At the r²SCAN level, As3GaIn5N3 (space group P3m1) (at a pressure of 10 GPa) shows a volumetric change of -7.667 %.

According to HSE06, CdCoCsH6 (space group P312) (at a pressure of 3 GPa) has a volumetric change of -7.894 %.

At the PBEsol level, Co3Fe3Pd2 (space group P4mm) (at a pressure of 6 GPa) shows a volumetric change of -2.632 %.

According to r2SCAN+D3(BJ), C16H8N2 (space group P-1) (at a pressure of 1 GPa) (remark: doubtful: two programs disagree under rVV10) has a volumetric change of -6.382 %.